First-principles data

## freestanding 6-cation-layer (001) slab cleaved from bulk C2/m β-Ga2O3, indexed using lattice parameters 12.2, 3.0 and 5.8 Å, 2×1 simulation cell, 1 H2O per 37 Å² added to each of the two surfaces
r²SCAN+rVV10 results
remark: not checked against measurements
energy relative to the bulk β (C2/m) phase and free H2O at 0 K: 148.4 meV per cation